Task: estimate the transition-state theory on rev-vdW-DF2//r2SCAN+rVV10 result for the reaction CHO2* + H2 → HCOOH + H* at a full inhibitor layer of HCOOH (bound by HCOOH → CHO2* + ½ H2; 5.6 per nm²) on clean TiN(100) surface (A = 1.78 nm², P = 10 Pa) (remark: r2SCAN+rVV10 missed its lab check on layers' densities and losses; a higher saddle may lie on the way).
Answer: log10(net TOF / s⁻¹) at 150 °C, without competing reactions -24.9, log10(net TOF / s⁻¹) at 250 °C, without competing reactions -18.7, log10(net TOF / s⁻¹) at 350 °C, without competing reactions -14.5 and log10(net TOF / s⁻¹) at 450 °C, without competing reactions -11.6

Q: What does transition-state theory on r2SCAN+rVV10 give for bis(acetylacetonato)dicarbonylruthenium adsorbed on clean molybdenum (110) surface (1.54 nm² supercell) (remark: the adsorbed molecule has a nearly broken bond)?
A: The kB T² d ln k_des/dT for molecular desorption at 250 °C is 5.69 eV, the log10 of the pre-exponential for desorption of the adsorbed molecule without reaction, in s⁻¹, at 250 °C is 21.5, the log10[k_des,mol (s⁻¹)] at 150 °C is -46.3, the log10[k_des,mol (s⁻¹)] at 250 °C is -33.3, the log10[k_des,mol (s⁻¹)] at 350 °C is -24.5 and the log10[k_des,mol (s⁻¹)] at 450 °C is -18.2.

Task: estimate the transition-state theory on r2SCAN+rVV10 result for H2 adsorbed on Cu2O(100) with 5.6 bridging OH per nm² (a model of copper's native oxide), carrying the product of O-H* + MoO2Br2 → O-MoO2Br* + HBr (1.43 nm² cell) (remark: not checked against measurements).
Answer: kB T² d ln k_des/dT for molecular desorption at 250 °C 0.01 eV, log10 of the pre-exponential for desorption of the adsorbed molecule without reaction, in s⁻¹, at 250 °C 12.4, log10[k_des,mol (s⁻¹)] at 150 °C 12.2, log10[k_des,mol (s⁻¹)] at 250 °C 12.3, log10[k_des,mol (s⁻¹)] at 350 °C 12.3 and log10[k_des,mol (s⁻¹)] at 450 °C 12.3

Task: estimate the transition-state theory on r2SCAN+rVV10 result for HfCl4 adsorbed on a full inhibitor layer of (tert-butyl)(dimethylamino)dimethylsilane (bound by SiMe2(tBu)(NMe2) + H* → SiC6H15* + C2H7N; 2.1 per nm²) on amorphous SiO2 with 4.1 OH per nm² (1.45 nm² cell, gas at 10 Pa) (remark: not checked against measurements; one patch of a glass that a learned potential made; the slab has a lower form; with estimated vibrations).
Answer: log10(θ) at adsorption-desorption equilibrium for the intact molecule, 250 °C, reactions ignored -6.1

Q: What does optB88-vdW//r2SCAN+rVV10 give for the reaction Hf(NMe2)4 → Hf(NMe2)3* + NMe2* (Hf(NMe2)4 = tetrakis(dimethylamido)hafnium) at a full inhibitor layer of aniline (bound by aniline → C6H6N* + H*; 2.7 per nm²) on clean NiSi(010) facet (space group No. 62 in the Pnma setting, shortest lattice vector b) (1.13 nm² supercell) (remark: not checked against measurements; the slab has a lower form)?
A: The ΔE_rxn (separated reactants → adsorbed products) is 1.17 eV.

Task: estimate the transition-state theory on r2SCAN+rVV10 result for the reaction C3H7O* + H2O → iPrOH + OH* at a full inhibitor layer of isopropanol (bound by iPrOH + OH* → C3H7O* + H2O; 5.0 per nm²) on amorphous HfO2 with 6.7 OH per nm² (1.19 nm² cell, gas at 10 Pa) (remark: this method missed its lab check on layers' densities and losses; an unconfirmed saddle; one patch of a glass that a learned potential made; the top comes before the co-reactant splits; with estimated vibrations).
Answer: Ea(from adsorbed state, 250 °C) in the Arrhenius rate law 0.83 eV, log10(ν / s⁻¹) of the reaction out of the adsorbed state at 250 °C 15.4, base-10 logarithm of the unimolecular rate constant from the adsorbed state in s⁻¹ at 250 °C 7.4 and log10 of the probability of reaction per gas-surface collision at 250 °C -2.4

Task: estimate the r2SCAN+rVV10 result for the reaction Ru(tmm)(CO)3 → C7H5O3Ru* + H* (by C-H scission; Ru(tmm)(CO)3 = tricarbonyl(trimethylenemethane)ruthenium) at a full inhibitor layer of 1-hexene (bound by BuCHCH2 → C6H11* + ½ H2; 4.4 per nm²), less one molecule per cell, on bare Ru(0001) (1.57 nm² cell).
Answer: partial charge of the reacting C atom at the transition state from Bader analysis -0.34 e and partial charge of the reacting H atom at the transition state from Bader analysis -0.02 e

Q: What does transition-state theory on optB88-vdW//r2SCAN+rVV10 give for the reaction [C6H6N]* + Hf(NMe2)4 → NMe2* + [C6H6N]Hf(NMe2)3 (Hf(NMe2)4 = tetrakis(dimethylamido)hafnium) at a full inhibitor layer of aniline (bound by aniline → C6H6N* + ½ H2; 3.9 per nm²) on clean copper (100) surface (A = 1.01 nm², P = 10 Pa) (remark: not checked against measurements; a surface atom is drawn up, over an unknown barrier; an inhibitor lifts off the surface, over an unknown barrier; an unconfirmed saddle; the separated products may be too high; with estimated vibrations)?
A: The log10(net TOF / s⁻¹) at 150 °C, without competing reactions is -26.3, the log10(net TOF / s⁻¹) at 250 °C, without competing reactions is -21.2 and the log10(net TOF / s⁻¹) at 350 °C, without competing reactions is -17.4.

Task: estimate the rev-vdW-DF2//r2SCAN+rVV10 result for the reaction Hf(NMe2)4 → Hf(NMe2)3* + NMe2* (Hf(NMe2)4 = tetrakis(dimethylamido)hafnium) at a full inhibitor layer of octylphosphonic acid (bound by OctPO3H2 → PC8H18O3* + ½ H2; 5.4 per nm²) on bare W(110) (1.48 nm² cell) (remark: not checked against measurements; a surface atom is drawn up, over an unknown barrier; from a constrained structure, not a true saddle; its electronic state is in doubt; the inhibitors move aside, over an unknown barrier).
Answer: ΔE‡ relative to the separated reactants 15.20 eV, energy barrier with respect to the adsorbed state 15.74 eV and ΔETS = ETS(with inhibitor) − ETS(without inhibitor), best site on each surface 18.20 eV

Task: estimate the transition-state theory on rev-vdW-DF2//r2SCAN+rVV10 result for the reaction O-H* + Ru(tmm)(CO)3 → O-Ru(CO)3(tmm·H)* (Ru(tmm)(CO)3 = tricarbonyl(trimethylenemethane)ruthenium) at a full inhibitor layer of 3-hexyne (bound by hexyne + H* → C6H11*; 2.7 per nm²), less one molecule per cell, on native oxide of tungsten, modeled as amorphous WO3 with 4.1 OH per nm² (A = 1.46 nm², P = 10 Pa) (remark: not checked against measurements; one patch of a glass that a learned potential made; with estimated vibrations).
Answer: Ea(from adsorbed state, 250 °C) in the Arrhenius rate law 1.25 eV, base-10 logarithm of the unimolecular rate constant from the adsorbed state in s⁻¹ at 250 °C 0.9, log10(k_rev/s⁻¹) at 250 °C 8.1 and log10 of the forward rate per site in s⁻¹ at 250 °C, ignoring the reverse reaction -7.9

Task: estimate the optB88-vdW//r2SCAN+rVV10 result for an inhibitor layer of aniline (bound by aniline → C6H6N* + ½ H2) on bare Ta(110) (1.23 nm² cell) (remark: r2SCAN+rVV10 missed its lab check on layers' densities and losses).
Answer: coverage-dependent reaction energy per added molecule (0 to 0.8 molecules per nm²) -3.20 eV

Task: estimate the RPBE//r2SCAN+rVV10 result for the reaction C4H7O* → C3H7* + CO* at a full inhibitor layer of butanal (bound by butanal → C4H7O* + ½ H2; 5.4 per nm²) on clean platinum (111) surface (1.67 nm² supercell) (remark: r2SCAN+rVV10 missed its lab check on layers' densities and losses; other bonds change too; the products may lie far above their lowest places; the reference surface relaxed to a lower form).
Answer: reaction energy to the adsorbed products 0.65 eV